Computed values

Task: estimate the LDA on r2SCAN+rVV10 geometries result for a freestanding (111)-oriented HfO$_2$ thin film 5 cation layers thick, cut from the ferroelectric orthorhombic Pca2_1 phase (polar axis [001], NH$_3$-covered surfaces (1 NH$_3$/45 Å² each)) (remark: not checked against measurements).
Answer: parent-crystal ΔE vs. bulk monoclinic (P21/c) 48.6 meV per cation